{"formula": "Zr2NbPt", "sg": "P4/mmm", "xc": "DFT-r2SCAN", "principal EFG component V_zz at the Pt site [×10²¹ V/m²]": 29.8, "η_Q(Pt)": 0.00}
{"formula": "PtIr3V2", "sg": "Cmmm", "xc": "DFT-r2SCAN", "principal EFG component V_zz at the Pt site [×10²¹ V/m²]": 5.63, "η_Q(Pt)": 0.09}
{"formula": "IrZr3", "sg": "I-42m", "xc": "DFT-r2SCAN", "principal EFG component V_zz at the Ir site [×10²¹ V/m²]": 23.4, "η_Q(Ir)": 0.79, "magnitude of C_Q(Ir) [MHz]": 462, "highest pure quadrupole resonance frequency of iridium [MHz]": 254}
{"formula": "IrCa3Ba", "sg": "Pm-3m", "xc": "DFT-r2SCAN", "principal EFG component V_zz at the Ba site [×10²¹ V/m²]": -0.71, "η_Q(Ba)": 0.00, "magnitude of C_Q(Ba) [MHz]": 4.03, "highest pure quadrupole resonance frequency of barium [MHz]": 2.01, "η_Q(Ca)": 0.03}
{"formula": "Ba2IrAgC", "sg": "P4/mmm", "xc": "DFT-r2SCAN", "principal EFG component V_zz at the Ir site [×10²¹ V/m²]": -91.3, "η_Q(Ir)": 0.00}
{"formula": "AuPdBa2Sb2", "sg": "P-6m2", "xc": "r²SCAN+rVV10", "principal EFG component V_zz at the Au site [×10²¹ V/m²]": 37.6, "η_Q(Au)": 0.00, "magnitude of C_Q(Au) [MHz]": 497, "highest pure quadrupole resonance frequency of gold [MHz]": 249}
{"formula": "IrMnLaSi2", "sg": "I-4m2", "xc": "DFT-r2SCAN", "principal EFG component V_zz at the Ir site [×10²¹ V/m²]": -2.82, "η_Q(Ir)": 0.44, "magnitude of C_Q(Ir) [MHz]": 55.7, "highest pure quadrupole resonance frequency of iridium [MHz]": 28.7}
{"formula": "IrRuCo", "sg": "Cmcm", "xc": "DFT-r2SCAN", "principal EFG component V_zz at the Ir site [×10²¹ V/m²]": 2.58, "η_Q(Ir)": 0.26, "magnitude of C_Q(Ir) [MHz]": 51.0, "highest pure quadrupole resonance frequency of iridium [MHz]": 25.8}
{"formula": "PtNi8", "sg": "I4/mmm", "xc": "DFT-r2SCAN", "principal EFG component V_zz at the Pt site [×10²¹ V/m²]": 2.46, "η_Q(Pt)": 0.00}
{"formula": "Ca2RhPtSn4", "sg": "Amm2", "xc": "DFT-r2SCAN", "principal EFG component V_zz at the Pt site [×10²¹ V/m²]": -6.21, "η_Q(Pt)": 0.66}
{"formula": "Sn3HgSbP", "sg": "P21/m", "xc": "r²SCAN+rVV10", "principal EFG component V_zz at the Hg site [×10²¹ V/m²]": -4.08, "η_Q(Hg)": 0.45, "magnitude of C_Q(Hg) [MHz]": 38.2, "highest pure quadrupole resonance frequency of mercury [MHz]": 19.7, "η_Q(Sb)": 0.11}
{"formula": "IrY2Te", "sg": "R3m", "xc": "r²SCAN+rVV10", "principal EFG component V_zz at the Ir site [×10²¹ V/m²]": 4.25, "η_Q(Ir)": 0.00, "magnitude of C_Q(Ir) [MHz]": 83.9, "highest pure quadrupole resonance frequency of iridium [MHz]": 41.9}
{"formula": "PtLi", "sg": "P-6m2", "xc": "DFT-r2SCAN", "principal EFG component V_zz at the Pt site [×10²¹ V/m²]": 30.3, "η_Q(Pt)": 0.00}
{"formula": "Al4Cu2Ir", "sg": "Cmmm", "xc": "DFT-r2SCAN", "principal EFG component V_zz at the Ir site [×10²¹ V/m²]": 7.88, "η_Q(Ir)": 0.37, "magnitude of C_Q(Ir) [MHz]": 155, "highest pure quadrupole resonance frequency of iridium [MHz]": 79.5}
{"formula": "AuSrBaSi3", "sg": "Fmmm", "xc": "DFT-r2SCAN", "principal EFG component V_zz at the Au site [×10²¹ V/m²]": 42.8, "η_Q(Au)": 0.03, "magnitude of C_Q(Au) [MHz]": 566, "highest pure quadrupole resonance frequency of gold [MHz]": 283}
{"formula": "HgMgP2O7", "sg": "P-1", "xc": "DFT-r2SCAN", "principal EFG component V_zz at the Hg site [×10²¹ V/m²]": 31.3, "η_Q(Hg)": 0.53}
{"formula": "PtCa2Ge", "sg": "Amm2", "xc": "DFT-r2SCAN", "principal EFG component V_zz at the Pt site [×10²¹ V/m²]": -39.2, "η_Q(Pt)": 0.00, "η_Q(Ge)": 0.51}
{"formula": "Hf5Co2Au", "sg": "I4/mcm", "xc": "DFT-r2SCAN", "principal EFG component V_zz at the Au site [×10²¹ V/m²]": 3.63, "η_Q(Au)": 0.00}
{"formula": "Hg3OsSc4", "sg": "P4/mmm", "xc": "DFT-r2SCAN", "principal EFG component V_zz at the Os site [×10²¹ V/m²]": 16.3, "η_Q(Os)": 0.00, "magnitude of C_Q(Os) [MHz]": 339, "highest pure quadrupole resonance frequency of osmium [MHz]": 170}
{"formula": "OsNiLa", "sg": "Imma", "xc": "DFT-r2SCAN", "principal EFG component V_zz at the Os site [×10²¹ V/m²]": -19.6, "η_Q(Os)": 0.58, "magnitude of C_Q(Os) [MHz]": 407, "highest pure quadrupole resonance frequency of osmium [MHz]": 214}
{"formula": "ZrPt2Si", "sg": "Cmcm", "xc": "DFT-r2SCAN", "principal EFG component V_zz at the Pt site [×10²¹ V/m²]": 6.88, "η_Q(Pt)": 0.91}
{"formula": "Ga8Au2Co3", "sg": "Cmmm", "xc": "DFT-r2SCAN", "principal EFG component V_zz at the Au site [×10²¹ V/m²]": -5.46, "η_Q(Au)": 0.27, "magnitude of C_Q(Au) [MHz]": 72.2, "highest pure quadrupole resonance frequency of gold [MHz]": 36.5}
{"formula": "HgKSbBr6", "sg": "P312", "xc": "r²SCAN+rVV10", "principal EFG component V_zz at the Hg site [×10²¹ V/m²]": -0.026, "η_Q(Hg)": 0.00}
{"formula": "Ga6PtBa", "sg": "P4/mmm", "xc": "DFT-r2SCAN", "principal EFG component V_zz at the Pt site [×10²¹ V/m²]": 6.34, "η_Q(Pt)": 0.00}